First-principles data

With HSE12, we obtain for Li5AgCu [Imm2] a calculated bandgap energy of 0.00 eV. Calculations on a 2D sheet of ZrSn₃S₇Se [Pm] (layer count 2) with HSE06+D3 yield a calculated bandgap energy of 1.15 eV. Calculations on the (100) face of LaSb₂ [P4/nmm] (4.5 Å thick) with hybrid DFT (HSE06) yield a calculated bandgap energy of 0.00 eV. Measurements on bulk LaSb2 (Cmce) find a band gap of 0 eV (a metal, no gap). Calculations on Sn₂ZnO₃ [Pmmn] with SOGGA yield a calculated bandgap energy of 0.82 eV. Calculations on a (110) film of Cu8Sb (about 11 Å thick) with HISS yield a calculated bandgap energy of 0.00 eV. Calculations on the (010) face of Sr₂AlGeP [P2₁/m] (12.7 Å thick) with HISS yield a calculated bandgap energy of 0.93 eV. Calculations on the (001) face of IrNiO₄ [P2/c] (10.0 Å thick) with hybrid DFT (HSE06) (remark: doubtful) yield a calculated bandgap energy of 0.59 eV. With HSE03, we obtain for the (110) face of HfZr₄N [P-1] (7.4 Å thick) a calculated bandgap energy of 0.00 eV.